Simulation summary

Sn₇Ti₁₀ [#162] was studied in PBEsol, where its bulk modulus B0 equals 116 GPa.

Within HSE06, Pd₁₆Ta₂Ti₉ [#42] (widely separated impurity pair) (remark: doubtful: it includes the strain energy of another functional's geometry) is found to have a binding energy Eb of the defect pair (negative for attraction) of 0.056 eV.

The (101) surface of Ti4PtZn [P4/mmm] (8.9 Å film) was studied in WC, where its DOS within ~0.2 eV of EF equals 1.040 states/eV per atom.

The (001) surface of CsHg2GaTe4 [I222] (9.4 Å film) was studied in rMS-RPBEl, where its theoretical bandgap energy equals 1.93 eV.